DFT results

We ran DFT (PBEsol) on S occupying the Ni sublattice at the Σ9 (221)[1-10] symmetric tilt boundary of CsCl-structured NiAl (1.35 solute atoms per nm²) (remark: not checked against measurements; a lower structure may exist) and found that its most-stable-site segregation energy, bulk NiAl same-site reference, negative when bound is -1.06 eV.